Calculated properties

LAK with a full core hole on r2SCAN geometries gives an O atom (neighbours Ga at 1.83 Å (which has 5 O), Ga at 1.89 Å (5 O), In at 2.13 Å (5 O)) in melt-quenched amorphous InGaZnO$_{4}$ (quench rate 270 K/ps) (lower-energy rearrangement of defect-free quenched sample 5, with a broadening of 1 eV, photon energies calibrated to the peak measured for ZnO) (remark: not checked against measurements; a learned potential made the glass) an O K-edge absorption cross section at the 1st of 2 peaks of 1.02 Mb and an O K-edge XANES peak height (absolute cross section, 2nd of 2 peaks) of 0.73 Mb.